DFT results

Al12NiRu (Amm2), neutral native nickel interstitial (Ni_i), 28-atom host supercell | r2SCAN meta-GGA | N(E) within ~0.4 eV of E_F 0.365 states/eV per atom
TaAlC2 (P3m1) | WC | N(E) within ~0.4 eV of E_F 0.155 states/eV per atom
CrFeCo2 (P4/mmm), neutral Co vacancy, 32-atom cell | r2SCAN meta-GGA (remark: doubtful: the run may have ended in a false, metastable or unconverged electronic or spin state) | N(E) within ~0.4 eV of E_F 0.878 states/eV per atom | DOS spin polarization near E_F -8.96 % | M_tot per cell 42.32 Bohr magnetons | largest atomic spin magnetic moment 2.940 Bohr magnetons
Ta2Zr4Si5 (C2/m) | HSE03+SOC | N(E) within ~0.4 eV of E_F 0.373 states/eV per atom
Ga2PdPt3Y2 (P3m1), neutral native gallium interstitial (Ga_i), 32-atom host supercell | r2SCAN+rVV10 | N(E) within ~0.4 eV of E_F 0.433 states/eV per atom
WC-type zirconium monotelluride, sodium substitutional on zirconium (NaZr), sublattice concentration 1/18 | rev-vdW-DF2 | N(E) within ~0.4 eV of E_F 0.469 states/eV per atom
Al2HfSr3O9 (P-3m1), neutral strontium vacancy defect (VSr) (site 2 of 2), 45-atom host supercell | DFT-LDA | N(E) within ~0.4 eV of E_F 0.691 states/eV per atom
ordered Ga0.8Al0.2Sb (F222), silicon substitutional on antimony (SiSb) (site 3 of 3), sublattice concentration 1/15 | r2SCAN+SOC | N(E) within ~0.4 eV of E_F 0.370 states/eV per atom
AgAu9Mn2 (P4/mmm), palladium substitutional on gold (PdAu) (site 4 of 4), sublattice concentration 1/18 | GGA-PBEsol (remark: not the ground state) | N(E) within ~0.4 eV of E_F 0.474 states/eV per atom | DOS spin polarization near E_F -39.57 % | M_tot per cell 18.13 Bohr magnetons | largest atomic spin magnetic moment 4.200 Bohr magnetons
CuPt3Ca2 (R-3m) | WC | N(E) within ~0.4 eV of E_F 0.507 states/eV per atom
alpha-Ti3C2Si | r2SCAN+SOC | N(E) within ~0.4 eV of E_F 0.296 states/eV per atom
alpha-AuTi | DFT-LDA | N(E) within ~0.4 eV of E_F 0.613 states/eV per atom
ReMoS3Te (Pm), antimony substitutional on molybdenum (SbMo) (3-fold site), sublattice concentration 1/4 | r2SCAN meta-GGA | N(E) within ~0.4 eV of E_F 0.323 states/eV per atom
SnZn4Cu5 (P4/mmm) | HSE06 hybrid DFT | N(E) within ~0.4 eV of E_F 0.207 states/eV per atom
triiron aluminide (Fe3Al) (Fm-3m) | AM05 | N(E) within ~0.4 eV of E_F 1.014 states/eV per atom | DOS spin polarization near E_F -37.32 % | largest atomic spin magnetic moment 2.399 Bohr magnetons [measured: ordered moment = 1.46 μB (for Fe, Fe II site, average)]
4Hc-tantalum diselenide (P63mc), silicon substitutional on selenium (SiSe) (site 2 of 4), with 3.12% silicon | r2SCAN+rVV10 (remark: doubtful: the cells may differ in a second way, such as a distortion that only some of them made, so their differences needn't come from the stated change) | N(E) within ~0.4 eV of E_F 0.555 states/eV per atom
InZr7 (Fm-3m), neutral indium vacancy defect (VIn), 32-atom host supercell | SOGGA11 | N(E) within ~0.4 eV of E_F 1.461 states/eV per atom
Zr5Sc4 (I4/mmm), hafnium substitutional on zirconium (HfZr) (next to 4 Sc and 8 Zr), sublattice concentration 1/15 | vdW-DF3-opt1 | N(E) within ~0.4 eV of E_F 1.370 states/eV per atom
GaNi5Se8 (I-4m2), neutral nickel vacancy defect (VNi) (6-fold site), 28-atom host supercell | r2SCAN meta-GGA | N(E) within ~0.4 eV of E_F 0.622 states/eV per atom
LiBa5Nb4O15 (R-3m) | r2SCAN meta-GGA | N(E) within ~0.4 eV of E_F 0.150 states/eV per atom
Ir8Cr (I4/mmm), copper substitutional on iridium (CuIr) (next to 1 Cr and 11 Ir), sublattice concentration 1/24 | vdW-DF2 | N(E) within ~0.4 eV of E_F 0.911 states/eV per atom
Al4PtRh2 (C2/m) | r2SCAN+rVV10 | N(E) within ~0.4 eV of E_F 0.267 states/eV per atom
IrRu3 (P3m1), platinum substitutional on iridium (PtIr) (site 2 of 3), with 11.1% platinum | GGA-PBEsol (remark: doubtful: the k-mesh, or the interpolation on it, may be too coarse) | N(E) within ~0.4 eV of E_F 0.820 states/eV per atom
TlSe-type In0.5Ga0.5Se (I4/mcm), cadmium substitutional on gallium (CdGa), sublattice concentration 1/8 | r2SCAN meta-GGA | N(E) within ~0.4 eV of E_F 0.217 states/eV per atom